## unsupported (100) slab of rutile GeO2 (space group P42/mnm) containing 6 cation layers, 2×2 surface unit cell, area 51 Å², H2O adsorbed on both sides, 3 on each
r2SCAN+rVV10 results
remark: not checked against measurements
energy relative to bulk rutile (P42/mnm) and isolated H2O at 0 K: 58.9 meV per cation